First-principles data

WGeAs in C2/m, (20-1) surface
functional: the study of adsorption in HSE06+D4 (starting from r2SCAN's structures)
H adsorption energy (HSE06+D4): -0.61 eV

LaIr2As2 (103) surface in No. 129
functional: r2SCAN+rVV10
vacuum work function: 3.98 eV

NaBaIrH6 in No. 216
functional: r2SCAN
shear modulus μ: 16 GPa
elastic modulus: 41 GPa

Sr2LaGaO5 in No. 69
functional: r2SCAN
volume: 14.7 A^3/atom

MnIn3Al8Sb12 in No. 1
functional: r2SCAN+rVV10
ρ_calc: 4.71 g/cm³
decomposition energy ΔE_d (compound minus competing phases): 43 meV atom⁻¹
E_coh per atom: 3.31 eV atom⁻¹
electronic DOS g(E_F): 0.19 per eV per atom

PrAgOSe in No. 129
functional: HSE06
volume: 19.8 A^3/atom

CaCu5-type lanthanum pentanickel
functional: r2SCAN
ΔH_f: -0.23 eV atom⁻¹
expt.: formation enthalpy -159 kJ/mol (298 K, aluminium solution calorimetry)

Li3LaPd2 in C2/m, (10-1) surface
functional: r2SCAN
γ_surf: 0.70 J/m²